Calculated properties

With DFT (PBEsol), we obtain for randomly placed Sb atoms on Al sites in Al (Fm-3m) (2.9 per 100 lattice sites) a D_calc of 2.98 g/cm³ and a volumetric strain with respect to the ideal crystal with an equal number of sites (error bar of at least 0.5 percentage points) of 2.2 %.